monoclinic La<sub>2</sub>CoInO<sub>6</sub> (P2<sub>1</sub>/c) (T = 600 K) was studied in r²SCAN+U, where its frequency below which phonons contribute 50% of κ<sub>L</sub> in 100 nm grains equals 65 1/cm and its frequency below which phonons contribute 90% of κ<sub>L</sub> in 100 nm grains equals 258 1/cm.